{"formula": "CsSnBrI2 perovskite", "sg": "P4/mmm", "case": "-0.75% biaxial strain in the (001) plane", "xc": "r²SCAN", "remark": "doubtful", "strain-induced change in total energy [meV/atom]": 0.861}
{"formula": "KGdCr2O6 (potassium gadolinium chromium oxide)", "sg": "P4/mmm", "case": "-4.5% biaxial strain in the (001) plane", "xc": "PET-OMat-S (machine-learned potential)", "strain-induced change in total energy [meV/atom]": 36.89, "mean in-plane stress σ∥ (positive = tensile) [GPa]": -12.80}
{"formula": "ordered Sn0.5Ge0.5Bi2Se4", "case": "two-dimensional structure, +1.2% biaxial strain in its plane", "xc": "GGA-PBEsol", "strain-induced change in total energy [meV/atom]": 1.944, "mean in-plane 2D stress (positive = tensile) [N/m]": 1.327}
{"formula": "ordered In0.875Ga0.125Te0.125Se0.875", "sg": "P3m1", "case": "+1.8% shear strain between [11-20] and [0001]", "xc": "PBE+D3(BJ)", "strain-induced change in total energy [meV/atom]": 0.305, "shear component of the stress tensor [GPa]": 0.185}
{"formula": "ordered Ta0.5Nb0.5O2", "sg": "P21/c", "case": "+1.5% uniaxial strain along [100]", "xc": "SevenNet-0 (machine-learned potential)", "strain-induced change in total energy [meV/atom]": 1.071, "uniaxial tensile stress (negative in compression) [GPa]": 1.860}
{"formula": "ordered ZnSe0.5Te0.5", "sg": "R3m", "case": "-3% biaxial strain in the (0001) plane, other dimensions held", "xc": "Stillinger-Weber (force field)", "strain-induced change in total energy [meV/atom]": 33.82, "mean in-plane stress σ∥ (positive = tensile) [GPa]": -7.871}
{"formula": "Pd3Ni4Ge4Si", "sg": "I4mm", "case": "+2% biaxial strain in the (001) plane, other dimensions held", "xc": "PET-OMat-S (machine-learned potential)", "strain-induced change in total energy [meV/atom]": 9.698, "mean in-plane stress σ∥ (positive = tensile) [GPa]": 5.211}
{"formula": "HfZrTiN3 (hafnium zirconium titanium nitride)", "sg": "Imm2", "case": "+0.75% biaxial strain in the (001) plane", "xc": "PET-MAD-S 1.6 (machine-learned potential)", "strain-induced change in total energy [meV/atom]": 1.694, "mean in-plane stress σ∥ (positive = tensile) [GPa]": 3.217}